- p(2×2) asymmetric-dimer phase of bare Si(100), band of the symmetric C-H stretch of CH3 bonded to Si (3 modes per cell) at the reacting site after the step SiMe3(NMe2) → SiMe3* + NMe2*, lateral cell size 1.2 nm²: DFT-PBEsol (remark: the product may have lower forms) intensity-weighted mean harmonic frequency 2930 1/cm
- a-SiO2 (4.1 OH/nm²), band of the bend of CH bonded to two C and Hf (the 6th highest in wavenumber of 6 such; 3 modes per cell) at the reacting site after the step O-H* + O-Hf(C5H5)(NMe2)2* → (O)2Hf(C5H5)(NMe2)* + HNMe2 (earlier: HfCp(NMe2)3 binds at O-H and loses NMe2 as HNMe2), lateral cell size 1.5 nm²: r²SCAN+rVV10 (remark: such values missed their lab check in r2SCAN+rVV10; one small patch, and a learned potential made the glass; the product may have lower forms) intensity-weighted mean harmonic frequency 830 1/cm, harmonic frequency of the deuterated isotopologue (D replacing H) 641 1/cm
- NH2/NH-terminated β-Si3N4(0001) (6.0 NH2 nm⁻², 6.0 NH nm⁻²), gain peak (mostly the scissor of NH2 bonded to Si) in the infrared difference spectrum (after less before, reacting groups only, field normal to the surface, 20 cm-1 line width) of the step N-H* + MoF6 → N-MoF5* + HF, lateral cell size 1.5 nm²: r²SCAN+rVV10 (remark: such values missed their lab check in r2SCAN+rVV10; the product may have lower forms) ω_harm 1558 1/cm